{"compound": "Ti5Si", "space_group": "#155", "method": "DFT-LDA", "calculated band gap [eV]": 0.00}
{"compound": "ordered Mg0.25Cd0.25Zn0.5Se", "space_group": "#121", "method": "r2SCAN+rVV10", "calculated band gap [eV]": 1.91}
{"compound": "Cu3As", "space_group": "#221", "method": "hybrid DFT (HSE06)", "calculated band gap [eV]": 0.00}
{"compound": "MgSn(BO3)2", "space_group": "#148", "method": "hybrid DFT (HSE06)", "calculated band gap [eV]": 5.92}
{"compound": "Sr2Au3Si", "space_group": "#25", "method": "DFT (r2SCAN)", "calculated band gap [eV]": 0.00}
{"compound": "CuCdGaS3", "space_group": "C2221", "method": "HSE06+D3", "calculated band gap [eV]": 2.04}
{"compound": "MgNi", "space_group": "#221", "method": "DFT (r2SCAN)", "calculated band gap [eV]": 0.00}
{"compound": "PaSbO5", "space_group": "#51", "method": "an optimally tuned hybrid with spin-orbit coupling", "calculated band gap [eV]": 3.17}
{"compound": "Lu8CrGe3O20", "space_group": "P1", "method": "hybrid DFT (HSE06)", "calculated band gap [eV]": 4.07}
{"compound": "MnZn", "space_group": "#227", "method": "DFT (r2SCAN)", "calculated band gap [eV]": 0.00}
{"compound": "Ba2O(SO4)", "space_group": "#12", "method": "hybrid DFT (HSE06)", "calculated band gap [eV]": 4.95}
{"compound": "Nb2Sb4O15", "space_group": "#4", "method": "hybrid DFT (HSE06)", "calculated band gap [eV]": 3.47}